DFT results

When H$_6$Mg$_2$Ru [#225] (+2% uniaxial strain along [111]) is calculated with B1WC, the theoretical direct gap E$_g$,dir is 4.385 eV.
When Mo$_2$S$_2$Se$_4$W [#8] (-3.6% biaxial strain in the (001) plane, other dimensions held) is calculated with HSE06+D3, the theoretical direct gap E$_g$,dir is 1.919 eV, the strain energy per atom is 28.50 meV atom⁻¹ and the mean in-plane stress (negative in compression) is -7.107 GPa.